We ran LAK on Cs2VMnF6 in Fm-3m and found that its calculated band gap E_g is 2.88 eV.